DFT results

formula & system & method & remark & density of atomic contacts across the interface between film-side Ba and electrode-side Pt [per nm²] & smallest interatomic separation between film-side Ba and electrode-side Pt [Å] & interatomic distance averaged over Ba(film)···Pt(electrode) contacts [Å] \\
\hline
MFM capacitor at 0 V (ferroelectric: tetragonal P4mm BaTiO$_{3}$ (001), both electrodes: Pt (001)) & 9 cation planes thick, ending in BaO, fcc Pt strained to fit the film, abrupt single-domain model, at the interface that the polarization points toward & r²SCAN+rVV10 & not checked against measurements & 31.8 & 3.13 & 3.96 \\